{"formula": "Ti3CuO", "sg": "No. 63", "xc": "r²SCAN", "phonon-limited resistivity at 300 K along the best direction in r2SCAN, with any correction for spin-orbit coupling [μΩ cm]": 47.16}
{"formula": "Mg4VO5", "sg": "No. 87", "xc": "Boltzmann equation in r2SCAN+U", "remark": "without scattering by spins", "ratio of the lattice thermal conductivity in r2SCAN+U at 300 K in the best direction to that in the worst": 1.04, "lattice thermal conductivity in r2SCAN+U at 300 K in the worst direction [W/(m K)]": 33.13, "mean lattice thermal conductivity at 300 K by the Boltzmann equation in r2SCAN+U [W/(m K)]": 33.58}
{"formula": "CdBeSi2N4", "sg": "No. 82", "xc": "HSE", "calculated least direct gap [eV]": 4.93}
{"formula": "LiNdOTe", "sg": "No. 129", "xc": "r2SCAN+rVV10", "bulk modulus [GPa]": 62}
{"formula": "Pb7Zr3O20", "sg": "No. 65", "xc": "HSE", "calculated band gap [eV]": 1.93}
{"formula": "(110) MgPo surface", "sg": "No. 216", "xc": "r²SCAN", "ionization energy [eV]": 5.65}
{"formula": "(131) PrCu4Al surface", "sg": "No. 65", "xc": "r²SCAN", "surface energy [J/m²]": 1.43}
{"formula": "Ta6W5Fe", "sg": "Immm", "xc": "r²SCAN", "volume [Å³ per atom]": 16.4}
{"formula": "CuIn2PS2", "sg": "No. 119", "xc": "Boltzmann equation in r2SCAN", "share of the lattice thermal conductivity that is tunnelling between modes at 300 K by the Boltzmann equation in r2SCAN [%]": 1.19, "ratio of the best direction's lattice thermal conductivity to the worst's at 300 K by the Boltzmann equation in r2SCAN": 1.33, "lattice thermal conductivity in its worst direction at 300 K by the Boltzmann equation in r2SCAN [W/(m K)]": 6.56, "mean width of the phonons, as a share of their frequency, at 300 K by the Boltzmann equation in r2SCAN [%]": 1.88, "mean lattice thermal conductivity in r2SCAN at 300 K [W/(m K)]": 8.02}
{"formula": "Be2Si2As3P", "sg": "C2", "xc": "a model fitted to full electron-phonon transport (PBEsol, on bands fitted to HSE06's)", "best power factor with electrons, as a mean over directions, by a model fitted to full matrix elements [μW/(cm K²)]": 25}
{"formula": "InZr2S4", "sg": "No. 10", "xc": "r²SCAN", "width of the clear window above the lowest plasmon [eV]": 0.00, "width of the hyperbolic range of photon energy [eV]": 0.45, "chroma C*": 11, "lightness L*": 60, "redness a*": -2, "yellowness b*": -11}
{"formula": "Mg2PbSiP4", "sg": "No. 82", "xc": "perturbation theory (r2SCAN)", "electronic permittivity, as AMSET was given it": 9.4}
{"formula": "LiBeB", "sg": "P21/m", "xc": "r2SCAN+rVV10", "volume [Å³ per atom]": 10.5}
{"formula": "K2Pd3Se4", "sg": "No. 70", "xc": "r2SCAN's bands fitted to HSE06's (with spin-orbit coupling)", "band gap of the bands used, in HSE06 with spin-orbit coupling [eV]": 1.45}
{"formula": "AgGaTe2", "sg": "I-42d", "observed": "thermal conductivity 1 W/(m K) (chalcopyrite, 300 K)", "xc": "Boltzmann equation in r2SCAN+rVV10", "share of the lattice thermal conductivity that is tunnelling between modes at 300 K by the Boltzmann equation in r2SCAN [%]": 6.00, "ratio of the best direction's lattice thermal conductivity to the worst's at 300 K by the Boltzmann equation in r2SCAN": 1.04, "lattice thermal conductivity in its worst direction at 300 K by the Boltzmann equation in r2SCAN [W/(m K)]": 1.53, "mean width of the phonons, as a share of their frequency, at 300 K by the Boltzmann equation in r2SCAN [%]": 3.30, "mean lattice thermal conductivity in r2SCAN with dispersion forces at 300 K [W/(m K)]": 1.6}
{"formula": "ZnZrNb2O8", "sg": "No. 3", "xc": "r2SCAN+rVV10", "density [g/cm³]": 5.64, "energy above competing phases [meV/atom]": 19, "cohesive energy [eV/atom]": 6.62}
{"formula": "Ti10Ga3Sb3", "sg": "No. 189", "xc": "r²SCAN", "shear modulus [GPa]": 63, "Young's modulus [GPa]": 162}
{"formula": "BiThTe", "sg": "No. 129", "xc": "r2SCAN+rVV10", "density [g/cm³]": 10.10, "energy above competing phases [meV/atom]": -31, "cohesive energy [eV/atom]": 4.85, "states at Fermi level [per eV per atom]": 0.48}
{"formula": "Zn3TeS2", "sg": "Fdd2", "xc": "r2SCAN+rVV10", "shear modulus [GPa]": 31, "Young's modulus [GPa]": 82}
{"formula": "orthorhombic CaHfO3", "sg": "No. 62", "observed": "linear thermal expansion coefficient 7.28 10⁻⁶/K (298 to 1273 K)", "xc": "r²SCAN", "mean linear thermal expansion at 300 K in the full quasi-harmonic approximation by r2SCAN [10⁻⁶/K]": 8.2, "share of the positive part of the expansion at 300 K that modes with a negative Grüneisen parameter cancel, by r2SCAN [%]": 0.00, "lowest thermal expansion in any direction at 300 K by r2SCAN [10⁻⁶/K]": 2.3, "highest thermal expansion in any direction at 300 K by r2SCAN [10⁻⁶/K]": 12.2}
{"formula": "Ge5Te6", "sg": "No. 15", "xc": "r²SCAN", "shear modulus [GPa]": 13, "Young's modulus [GPa]": 32}
{"formula": "La2Pd3Si", "sg": "No. 166", "xc": "r²SCAN", "density [g/cm³]": 8.84, "energy above competing phases [meV/atom]": 122, "cohesive energy [eV/atom]": 4.95, "states at Fermi level [per eV per atom]": 0.65}
{"formula": "CaTiF5", "sg": "C2/c", "xc": "Boltzmann equation in the hybrid HSE06", "share of the lattice thermal conductivity that is tunnelling between modes at 300 K by the Boltzmann equation in HSE06 [%]": 20.25, "mean width of the phonons, as a share of their frequency, at 300 K by the Boltzmann equation in HSE06 [%]": 4.70}
{"formula": "(211) BaSrPb2O6 surface", "sg": "No. 26", "xc": "r²SCAN", "surface energy [J/m²]": 0.98}